DFT results

| compound | symmetry | system | theory | remark | result |
|---|---|---|---|---|---|
| Pd15CuIn4 | P4/mmm | neutral In vacancy (site 2 of 2), 40-atom cell | r2SCAN | - | density of states N(E) averaged over approximately EF ± 0.4 eV 0.833 states/eV per atom |
| CaBe2N2 | I4/mcm | - | HSE06 | - | calculated smallest direct gap 3.778 eV |
| Sn₂Ge₅C | No. 6 | neutral Snᵢ, supercell of 32 atoms | PBEsol | - | density of states N(E) averaged over approximately EF ± 0.4 eV 0.258 states/eV per atom |
| Ag₅Al₇ intermetallic | No. 6 | Au_Ag (site 4 of 5), substitution level 1/10 | r2SCAN | - | density of states N(E) averaged over approximately EF ± 0.4 eV 0.301 states/eV per atom |
| Mg₂Pd₄AuBi intermetallic | No. 166 | - | PET-OMat-S (machine-learned potential) | - | enthalpy of formation -0.49 eV atom⁻¹ |
| Hf2Sn2S3Se5 | P3m1 | Br substituting for Se (site 3 of 5), 1 in 15 | LDA | doubtful: it includes the strain energy of another functional's geometry | substitutional energy -0.47 eV |
| indium titanium fluoride InTiF₅ | No. 44 | - | PBEsol | - | lattice parameter a 7.573 Å; lattice constant b 8.899 Å; unit-cell edge length c 3.907 Å; ρ 3.250 g/cm^3; average nearest-neighbor distance ⟨dNN⟩ 1.969 Å; average distance d_avg from Ti to the 6 nearest atoms 1.883 Å |
| tungsten molybdenum vanadium selenide WMo₂VSe₈ | No. 25 | neutral Va_Se (next to 2 Mo and 1 V), relative to the pure elements, supercell of 24 atoms | rVV10 | - | formation enthalpy 2.58 eV |
| Ta₁₄WMo intermetallic | No. 123 | neutral v_Ta (site 1 of 5), supercell of 32 atoms | r2SCAN | - | density of states N(E) averaged over approximately EF ± 0.4 eV 1.107 states/eV per atom |
| LiSnBr3 | P-1 | Se substituting for Br (next to 1 Li), 1 in 18 | N12 | - | calculated largest spacing between adjacent energy levels near the Fermi level 1.835 eV; calculated energy gap between occupied and unoccupied states 0.078 eV |
| AgCuZnGeTe₄ | No. 82 | Ga_Zn, substitution level 1/5 | vdW-DF2 | - | density of states N(E) averaged over approximately EF ± 0.4 eV 0.228 states/eV per atom |
| IrRhZnAl intermetallic | No. 216 | (110)-oriented surface, film 6.3 angstroms in thickness | PBEsol | - | calculated E_gap 0.00 eV |
| SnGeSe4 | P2/m | sheet, 2 layers | rev-vdW-DF2 | - | density of states N(E) averaged over approximately EF ± 0.2 eV 0.212 states/eV per atom |
| aluminum manganese tungsten oxide Al₂MnWO₈ | No. 65 | (010)-oriented surface, film 9.7 angstroms in thickness | PBEsol | - | magnetic moment per atom 0.25 μ_B/atom |
| ZrTa5Mo6 | C2/m | neutral Zr-on-Ta antisite (site 1 of 3), 24-atom cell | r2SCAN | - | mean radial displacement of the defect's first coordination shell (positive outward) 0.035 Å; maximum host-atom displacement 0.036 Å |
| Sr₅Si₂As | No. 69 | Sb_As, substitution level 1/4 | r2SCAN | - | density of states N(E) averaged over approximately EF ± 0.4 eV 0.302 states/eV per atom |
| zirconium titanium silicide ZrTi₂Si₂ | No. 127 | - | r2SCAN | - | ρ 4.954 g/cm^3; average nearest-neighbor distance ⟨dNN⟩ 2.566 Å; lattice parameter a 6.934 Å; unit-cell edge length c 3.391 Å; average distance d_avg from Ti to the 4 nearest atoms 2.654 Å; average distance d_avg from Zr to the 4 nearest atoms 2.751 Å |
| calcium aluminum silicide CaAlSi | No. 109 | (100)-oriented surface, film 4.2 angstroms in thickness | BEEF-vdW | - | E_vac − E_VBM 3.38 eV |
| magnesium cadmium mercury selenide MgCd₂Hg₂Se₅ | No. 119 | (100)-oriented surface, film 8.6 angstroms in thickness | mTASK | - | E_vac − E_VBM 5.71 eV |
| PtCo3Ge4 | Pm | - | r2SCAN | - | average distance d_avg from Co to the 10 nearest atoms 2.589 Å |
| titanium boride Ti₃B₄ | No. 71 | (010)-oriented surface, film 4.8 angstroms in thickness | MS-B86bl | - | work function 4.24 eV |
| orthorhombic CaTiO₃ | No. 62 | Bi_Ti, substitution level 1/8 | PBEsol | doubtful | total spin moment ms of the cell 0.091 μB; highest spin magnetic moment among all atomic sites 0.013 μB |
| TaPd2 | I4/mmm | (001) surface, 4.2 Å film | PET-MAD-S 1.6 (machine-learned potential) | - | surface energy 2.04 J m⁻² |
| Y₄Cd₂MgZnAs₄O₄ | No. 121 | - | HSE06 | - | harmonic average of the effective mass of holes over crystal directions 0.381 m₀; energy relative to the composition-weighted average of Y₂CdZnAs₂O₂ and Y₂CdMgAs₂O₂ in their P4̄m2 forms 1.518 meV atom⁻¹ |
| Fe3CoNi12 | P4/mmm | - | MACE-MPA-0 (machine-learned potential) | - | Voigt–Reuss–Hill shear modulus 104.2 GPa; VRH-averaged elastic modulus E 268.8 GPa; elastic constant C11 307.8 GPa; elastic constant C12 166.1 GPa; elastic constant C13 165.8 GPa; elastic constant C33 307.8 GPa |
| GeO₂ | No. 12 | (110)-oriented surface, film 11.3 angstroms in thickness | SCAN+rVV10 | doubtful: it includes the strain energy of another functional's geometry | surface energy 2.12 J m⁻² |
| magnesium cadmium oxide MgCdO₂ | No. 122 | neutral v_Mg, relative to the pure elements, supercell of 32 atoms | SCAN | doubtful: it includes the strain energy of another functional's geometry | formation enthalpy 9.21 eV |
| Ga2AlP3 | Cm | - | HSE06 | - | calculated largest spacing between adjacent energy levels near the Fermi level 2.268 eV; calculated energy gap between occupied and unoccupied states 2.268 eV |
| indium aluminum phosphide In₅AlP₆ | No. 25 | neutral Al_In (site 3 of 3), relative to the pure elements, supercell of 24 atoms | PBEsol | - | formation enthalpy -0.63 eV |
| Cs5Nb2S4Br9 | Immm | neutral H interstitial, 40-atom cell | PBEsol | - | calculated largest spacing between adjacent energy levels near the Fermi level 1.382 eV; calculated energy gap between occupied and unoccupied states 0.151 eV |
| Sn₂InSbTe₅ | No. 4 | freestanding sheet, number of layers: 2 | rev-vdW-DF2 | - | E_vac − E_CBM 3.71 eV |
| ZrNb2Te6 | C2/m | sheet, 1 layer | r2SCAN+D3(BJ) | doubtful: the cells may differ in a second way, such as a distortion that only some of them made, so their differences needn't come from the stated change | enthalpy of formation -0.56 eV atom⁻¹ |